Computed values

CuCo2Ge2 (P2/c), Al_Co center (11-fold site), 1-in-12 replacement / PBEsol (remark: doubtful: it relaxed to a cell whose proportions differ from the given one's by over 8%) / density of states within about 0.4 eV of the Fermi level 0.571 states/eV per atom / net spin moment of the cell 0.000 μB / largest spin moment on one atom 0.000 μB
V (Im-3m), Sc_V center, 1-in-32 replacement / r²SCAN+rVV10 / density of states within about 0.4 eV of the Fermi level 1.571 states/eV per atom
HfTi5C3 (C2/m), Mo substituting for Hf, 1 in 4 / PBEsol / density of states within about 0.4 eV of the Fermi level 0.652 states/eV per atom
LaYBi2 (R-3m) / r²SCAN+SOC / density of states within about 0.4 eV of the Fermi level 0.175 states/eV per atom
La2Pt2SbP (P3m1) / HSE06 / density of states within about 0.4 eV of the Fermi level 0.313 states/eV per atom
CuAuSn (F-43m), neutral Au_Cu center, 24 atoms/cell / r²SCAN / density of states within about 0.4 eV of the Fermi level 0.331 states/eV per atom
TiRh3In2 (P4/mmm), Ta_Ti center, 1-in-4 replacement / SCAN+rVV10 / density of states within about 0.4 eV of the Fermi level 0.523 states/eV per atom
Cr2MoVN4 (P-6m2), Al_Cr center, x_Al = 25% / optB88-vdW / density of states within about 0.4 eV of the Fermi level 0.438 states/eV per atom